[DD-r²SCAN] C (space group Fd-3m), Fe on C's site, in its lowest form at each charge: lowest eigenvalue of the elastic dipole tensor in charge state +1, with the Fermi level at the VBM (positive for lattice expansion) = 22.1 eV, P2 (principal elastic dipole components ordered P1 ≤ P2 ≤ P3, positive = expansive), q = +1, EF = E_VBM = 22.1 eV, maximum eigenvalue of the elastic dipole tensor Pij for q = +1 and EF = E_VBM (positive = expansive) = 26.5 eV
[r2SCAN] monoclinic HfO2, O-site S neighboring Hf-site In, ground-state structure at each charge state q (remark: not checked against measurements): lowest eigenvalue of the elastic dipole tensor in charge state -1, with the Fermi level at the VBM (positive for lattice expansion) = 2.9 eV, P2 (principal elastic dipole components ordered P1 ≤ P2 ≤ P3, positive = expansive), q = -1, EF = E_VBM = 18.8 eV, maximum eigenvalue of the elastic dipole tensor Pij for q = -1 and EF = E_VBM (positive = expansive) = 23.4 eV
[HSE06] c-BN, interstitial Br atom, lowest-energy state along the hop path (remark: not checked against measurements): lowest eigenvalue of the elastic dipole tensor in charge state +1, with the Fermi level at the VBM (positive for lattice expansion) = 45.1 eV, P2 (principal elastic dipole components ordered P1 ≤ P2 ≤ P3, positive = expansive), q = +1, EF = E_VBM = 48.7 eV, maximum eigenvalue of the elastic dipole tensor Pij for q = +1 and EF = E_VBM (positive = expansive) = 80.8 eV
[HSE06] α-Al2O3 (space group R-3c, #167), O-site N neighboring O-site Cl, ground-state structure at each charge state q (remark: not checked against measurements): lowest eigenvalue of the elastic dipole tensor in charge state +2, with the Fermi level at the VBM (positive for lattice expansion) = 13.5 eV, P2 (principal elastic dipole components ordered P1 ≤ P2 ≤ P3, positive = expansive), q = +2, EF = E_VBM = 18.6 eV, maximum eigenvalue of the elastic dipole tensor Pij for q = +2 and EF = E_VBM (positive = expansive) = 37.0 eV
[r2SCAN] 2H-AlN, Al-site Li neighboring Al-site Li, ground-state structure at each charge state q (remark: the pair may not be bound; not checked against measurements): lowest eigenvalue of the elastic dipole tensor in charge state -3, with the Fermi level at the VBM (positive for lattice expansion) = -12.2 eV, P2 (principal elastic dipole components ordered P1 ≤ P2 ≤ P3, positive = expansive), q = -3, EF = E_VBM = 23.4 eV, maximum eigenvalue of the elastic dipole tensor Pij for q = -3 and EF = E_VBM (positive = expansive) = 23.8 eV
[PBEsol] sinoite (Si2N2O), interstitial Ar atom, lowest-energy state along the hop path (remark: not checked against measurements): minimum principal component of the elastic dipole tensor for q = 0 (positive = expansive) = 9.4 eV, intermediate eigenvalue of the elastic dipole tensor in charge state 0 (positive for lattice expansion) = 11.3 eV, largest principal value of the elastic dipole tensor in charge state 0 (positive for lattice expansion) = 14.0 eV
[DD-r²SCAN] wurtzite ZnO, Zn-site Sn neighboring Zn-site Si, ground-state structure at each charge state q (remark: not checked against measurements): lowest eigenvalue of the elastic dipole tensor in charge state +2, with the Fermi level at the VBM (positive for lattice expansion) = 7.1 eV, P2 (principal elastic dipole components ordered P1 ≤ P2 ≤ P3, positive = expansive), q = +2, EF = E_VBM = 7.4 eV, maximum eigenvalue of the elastic dipole tensor Pij for q = +2 and EF = E_VBM (positive = expansive) = 15.2 eV
[r2SCAN] cubic BAs (space group F-43m), As on B's site next to Si on B's site, in its lowest form at each charge (remark: not checked against measurements): lowest eigenvalue of the elastic dipole tensor in charge state -1, with the Fermi level at the VBM (positive for lattice expansion) = 22.4 eV, P2 (principal elastic dipole components ordered P1 ≤ P2 ≤ P3, positive = expansive), q = -1, EF = E_VBM = 26.0 eV, maximum eigenvalue of the elastic dipole tensor Pij for q = -1 and EF = E_VBM (positive = expansive) = 32.1 eV